Simulation summary

compound & case & method & widest angle at vanadium between V–N and V–O bonds [deg] \\
\hline
gaseous VO(NH2)3⁺ & doublet, cation of: triamidooxovanadium & ωB97X-D3(BJ) & 111 \\